Computed values

Q: What does ωB97X-D3(BJ) give for the reactant complex (RC) of the oxidative addition RuCl2(CO)2(g) + SiH2Cl2(g) → Ru(SiH2Cl)Cl3(CO)2(g) (in the singlet electronic state)?
A: The scissile Si–Cl bond distance is 2.07 Å, the Mayer bond order (MBO) of the Si–Cl bond cleaved during the reaction is 1.04, the separation of the ruthenium and silicon atoms between which the reaction forms a bond is 3.15 Å, the Ru–Si Mayer BO (bond made in the reaction) is 0.03, the separation of the ruthenium and chlorine atoms between which the reaction forms a bond is 2.58 Å and the Ru–Cl Mayer BO (bond made in the reaction) is 0.28.

Task: estimate the ωB97X-D3(BJ) result for the RhCl3 + SiH2Cl2 → RhHCl2 + SiHCl3 ligand-exchange transition state in the gas phase (on the S = 1 surface).
Answer: d(Si–Cl) of the forming bond 2.26 Å and Mayer bond order between the bond-forming Si and Cl atoms 0.72

Q: What does ωB97X-D3(BJ) give for the transition state of the gas-phase ligand metathesis of BHCl$_{2}$ with SiH$_{4}$ yielding BH$_{2}$Cl and SiH$_{3}$Cl (singlet path)?
A: The d(Si–Cl) of the forming bond is 2.36 Å and the Mayer bond order between the bond-forming Si and Cl atoms is 0.57.

Task: estimate the ωB97X-V result for the transition state of the gas-phase reaction WCl5 + cyclo[OSiH2OSiH2OSiH2OSiH2] → W(OSiH2OSiH2OSiH2OSiH2Cl)Cl4 (doublet path; second reactant: a molecular model of a siloxane ring of four Si; surface modeled: silica).
Answer: d(Si–Cl) of the forming bond 2.32 Å and Mayer bond order between the bond-forming Si and Cl atoms 0.67